Simulation summary

* Hg3TeO6 (No. 230): HSE calculated direct gap E_g^dir 2.14 eV
* In2TeO5 (No. 2): HSE calculated direct gap E_g^dir 3.60 eV
* Y3C2Cl (No. 164): HSE calculated direct gap E_g^dir 0.93 eV, ρ 4.80 g/cm^3
* LiNbO3 (Pna21): HSE calculated direct gap E_g^dir 4.59 eV, calculated electronic band gap E_g with SOC included 4.59 eV, ρ 4.55 g/cm^3, formation energy ΔE_cp relative to the most competing phases 29 meV/atom [lab value: LiNbO3 (R3c): smallest direct gap 4.3 eV (single crystal, 298 K, direct transition); LiNbO3 (trigonal, R3c): band gap 4.2 eV (single crystal), density 4.64 g/cm³ (X-ray density)]